Si dangling bond back-bonded to three Si atoms near the HfSiO4/Si(001) interface, 0.5 Å into the Si from interface 2, the lower (001) face of Si against HfSiO4, total charge 0, reaction: Si-H + H′2 → Si-H′ + HH′ by HISS (remark: one path at one site in one model; the same calculation in HSE06 missed its lab check) => reactant-state energy measured from the neutral passivated site and a gas-phase H2 molecule at infinite separation 0.20 eV, ΔETS relative to a lone neutral passivated DB and H2 gas 2.83 eV, energy of the reaction end point, taking the isolated charge-neutral passivated site plus H2(g) as zero 0.16 eV
Ge dangling bond back-bonded to three Ge atoms near the Al2O3/Ge(001) interface, 0.7 Å into the Ge from interface 1, the upper (001) face of Ge against Al2O3, total charge 0, reaction: Ge-H + H′2 → Ge-H′ + HH′ by HISS (remark: one path at one site in one model; an end point may not be fully relaxed; the path dips below its start; not checked against measurements) => reactant-state energy measured from the neutral passivated site and a gas-phase H2 molecule at infinite separation 0.11 eV